With r2SCAN meta-GGA, we obtain for hexagonal ZnCu5 [P-62m, No. 189] a spectral width of the indefinite-permittivity range of 0.00 eV and an average interband contribution to Im(ε) in the 800–2500 nm range of 12.
Calculations on Cs2HfMo3O12 [C2/c] with r2SCAN meta-GGA yield an unsigned quadrupole coupling constant (QCC) of Hf of 646 MHz and a frequency of the uppermost Hf NQR line of 125 MHz.
Calculations on MnRh3Al2 [P4/mmm] with r2SCAN meta-GGA yield a lightness in the CIE L*a*b* color space of 78, an a* value of 0.00, a CIELAB yellow-blue coordinate b* of 7 and a CIELAB chroma of 7.
Calculations on rhombohedral Sc2PS [R-3m, No. 166] with r2SCAN meta-GGA yield an unscreened Drude plasma energy of 5.06 eV, a smallest principal Drude plasma energy ħω_p of 4.65 eV, a lowest volume plasmon energy Ep of 1.58 eV, a width of the transparent region above the plasmon frequency of 0.00 eV, a total solar absorptance of an opaque surface of 54 % and a visible light transmittance of a 10 nm film of 59 %.